When SrPdMg (P-6m2) is calculated with DFT-HSE06 (remark: doubtful: it includes the strain energy of another functional's geometry), the energy of formation is -0.5 eV per atom.
We ran DFT-PBEsol on Cd4BeSe2Te3 (Imm2) and found that its energy of formation is -0.4 eV per atom.
When Hf5InPt4 (C2/m) is calculated with HSEsol, the calculated band gap is 0.0 eV.
When Ta2NbCN2 (Ama2) is calculated with DFT-r2SCAN, the volume is 12 Å³ per atom.
When MnGeF6 (P-1) is calculated with HISS (remark: doubtful), the hole mass (harmonic mean over directions) is 2.529 m_e.
When CdZn3S3Se (R3m) (strained +1.5% in shear between [0001] and [11-20]) is calculated with PET-MAD-S 1.6 (machine-learned potential), the lowest optical phonon at the zone centre (negative if imaginary) is 39.41 cm⁻¹.
We ran DFT-PBEsol on CdZnO2 (I-42d) and found that its volume is 14 Å³ per atom.
We ran DFT-HSE06 on HfMg5 (P2/m) and found that its density of states within about 0.4 eV of the Fermi level is 0.492 states/eV per atom.